First-principles data

Q: What does PBE0-D3(BJ) give for the gas-phase reaction SiCl3(iPr-amd) → SiCl3 + iPr-amd (iPr-amd: N,N'-diisopropylacetamidinato)?
A: The minimum Si-N distance to the leaving ligand in the reactant is 1.797 angstrom, the largest Si-N separation between the centre and the leaving ligand in the reactant is 1.963 angstrom, the total Wiberg-Mayer bond index to the leaving ligand is 1.10, the atoms-in-molecules (AIM) charge on the leaving ligand in the reactant is -0.71 e and the electronic dissociation energy to frozen fragments is 523 kJ/mol.